Calculated properties

Calculations on the removal of one surface atom as TiF4(g) on anatase TiO$_2$(001) after O-to-F exchange of 10.9 O atoms/nm² (2 F per O removed), starting from the clean surface (in-plane supercell area: 1.28 nm2) with rev-vdW-DF2//r2SCAN+rVV10 (remark: not checked against measurements; a rebuilt layer, which a real surface needn't reach; an upper bound; the starting surface has a lower form) yield a lowest removal energy found among the sites, with any ligands supplied by the surface of 0.80 eV.
Calculations on Mn-doped Si (Fd-3m, 3.12 at.% substitutional Mn, 1.5×10²¹ cm⁻³) (without spin-orbit coupling, periodic arrangement of neutral dopant atoms, undoped bulk r2SCAN cell dimensions) with DFT (r2SCAN) (remark: not checked against measurements; its carriers are neither clearly free nor bound) yield an E$_C$(doped) − E$_C$(undoped) with the host cores aligned of 0.110 eV, a retained spectral weight at the conduction band minimum (CBM) of 77 %, a Mn-projected weight of the conduction-band edge of 19 % and a conduction-band-edge spin splitting ΔE$_c$ (minority − majority) of -0.242 eV.
With r2SCAN ΔSCF on r2SCAN+rVV10 geometries, we obtain for an F atom (in CF; bonded to C) of reacted CF2 (split into CF (on Al and O) and F (on Al)) on bare a-Al$_2$O$_3$ surface (adsorbate coverage of 0.90 per nm²) (remark: not checked against measurements; one small patch, and a learned potential made the glass; other products may be lower) a chemical shift ΔE$_b$ of the fluorine 1s binding energy relative to fluorine bonded to carbon in CF$_2$ vapour of -2.20 eV, an initial-state contribution to the fluorine 1s chemical shift from fluorine bonded to carbon in CF$_2$ vapour of -0.70 eV and a final-state effect on the F 1s core-electron binding energy shift from F bonded to C in gaseous CF$_2$ of -1.50 eV.
With r2SCAN+rVV10, we obtain for the band of the wag of CH2 bonded to C and N (mixed with the twist of CH2 bonded to C and N; 2 modes per cell) at the reacting site after the step O-SiMe3* + SiH2(NEt2)2 → O-SiH2(NEt2)* + SiMe3(NEt2) (earlier: SiMe3(NMe2) binds at O-H and loses NMe2 as HNMe2) on SiO$_2$(101) (α-cristobalite, 4.9 single silanols/nm²) (slab model with a cell area of 1.6 nm²) (remark: the product may have lower forms) a relative contribution of the named vibration to the band of 51 %.
With HISS, we obtain for Ga vacancy near the interface of coherently strained In$_{0.5}$Ga$_{0.5}$As on InP(001) (5.2 Å into the In0.5Ga0.5As from interface 1, at a site bonded to 4 As, Fermi level at the VBM of In0.5Ga0.5As, against α-Ga) (remark: one site in one model; a broken-symmetry spin state; a hybrid's energy for a metal is a doubtful reference; not checked against measurements) a defect formation energy E$_f$ for q = -1 of 4.71 eV.
With r2SCAN ΔSCF on HSE06 geometries, we obtain for an O atom (bonded to 1 H at 0.97 Å, 1 Si at 1.70 Å and 1 In at 2.23 Å; bonded to the added H; 0.6 Å into the amorphous SiO2 from the interface) at N on O's site with added H (charge +6; 0.2 Å into the amorphous InGaZnO4 from the interface) in a stack of model 2 of the amorphous SiO$_2$/amorphous InGaZnO$_4$ heterostructure (remark: atoms' shifts narrowly missed their lab check; one small model of the interface; includes a wider rearrangement of the stack; an unsure alignment) an O 1s chemical shift relative to the same atom in the absence of the defect of 3.41 eV.
With hybrid DFT (HSE06), we obtain for an N vacancy with added H and F near the interface of Si3N4 on Si(001) (in the silicon, 0.1 Å away from interface 1) (remark: one site in one model) a net spin magnetic moment in charge state 0 of 1 Bohr magnetons and a largest atomic Hirshfeld spin population, on Si, charge state 0 of 0.49 Bohr magnetons.
Calculations on H$_3$O⁺-mediated Sc–O bond hydrolysis in ScF$_2$(H$_2$O)–OSc(OH)$_2$(H$_2$O) (Sc$_2$O$_3$ cluster model) in aqueous solution (hydrolysis in 1 M etchant with 3 extra explicit solvent waters) with r2SCAN-D4/SMD//B3LYP-D4 (remark: this method missed its lab check; the change with temperature is unreliable; the metal has fewer neighbors than in many solids, so may react far more easily than its film; the metal may hold too few waters; ωB97M-V's barriers on metals are below measured ones; forms with a further bridge, which can be much lower, were left out) yield a lg(k/s⁻¹) per bond from Eyring theory at 80 °C and c(etchant) = 1 mol/L of 6.5 and a lg(k/s⁻¹) per bond from Eyring theory at 160 °C and c(etchant) = 1 mol/L of 7.6.